First-principles data

We ran LDA on Li2MgZnAs2 (space group P-4m2) and found that its energy of mixing from LiZnAs and LiMgAs in the F-43m structure is 18.10 meV/atom.